Computed values

r²SCAN gives tetragonal TaGeAs [P4/nmm, #129] (metal: Al) a reduction limit against Al of 0.22 V and a capacity for Al of the first step of reduction of 245 mAh/g.